Simulation summary

o-hafnium dioxide (space group Pca21), Sc_Hf, charge 0, spin 1/2, about C1 symmetry, nucleus: O with 2 Hf at 2.02 to 2.11 Å and 1 Sc at 2.16 Å, 2.68 Å from the atom with the most spin; DD-PBE0 on HSE06 geometries (remark: a lower, rearranged state exists; the electron may be partly the host's own); isotropic hyperfine interaction with the oxygen-17 nucleus -5.45 MHz; electron–nuclear dipolar coupling constant T for ¹⁷O (A∥ = A_iso + 2T) -7.70 MHz; spin-up minus spin-down electron count in the atom's Voronoi cell 0.043 electrons
low-cristobalite SiO2 (101) facet terminated by single silanols at 4.9/nm², C atom (in C2H6OSSb; bonded to 2 H, O and C) of the adsorbed product of the step O-Sb(OEt)2* + H2S → O-Sb(OEt)(SH)* + EtOH (earlier: Sb(OEt)3 binds at O-H and loses OEt as EtOH), coverage = 0.61/nm2; r²SCAN ΔSCF on r²SCAN+rVV10 geometries (remark: not checked against measurements; the product may have lower forms; less sure, as electrons probably drifted into a level that the hole pulls down); core-level C 1s binding-energy shift (relative to C bonded to 2 H, O and C in gaseous Sb(OEt)3) 0.22 eV; final-state (screening) part of the C 1s shift (relative to C bonded to 2 H, O and C in gaseous Sb(OEt)3) -0.50 eV
adsorbate-free Ru(0001), band of the antisymmetric deformation of CH3 bonded to N (mixed with the umbrella of CH3 bonded to N; the higher in wavenumber of 2 such; 16 modes per cell) at the reacting site after the step Ta(NMe2)5 → Ta(NMe2)4* + NMe2*, 1.0 nm² surface cell; r²SCAN+rVV10 (remark: such values missed their lab check in r2SCAN+rVV10; the product may have lower forms); intensity-weighted ⟨ν̃_harm⟩ 1483 cm-1; harmonic wavenumber with deuterium substituted for hydrogen 1072 cm-1
4H-silicon carbide, Ga_Si–Mg_Si complex, 4H polytype, charge -1, spin 1, on the hexagonal site of Si and the quasi-cubic site of Si, about C1 symmetry, nucleus: C with 3 Si at 1.85 to 1.87 Å and 1 Mg at 2.16 Å, 3.53 Å from the atom with the most spin; DD-PBE0 on HSE06 geometries (remark: the ground state is unsure); isotropic HFCC for ¹³C 17.6 MHz; b(¹³C) (where A∥ = a + 2b) 22.5 MHz; spin-up minus spin-down electron count in the atom's Voronoi cell 0.474 electrons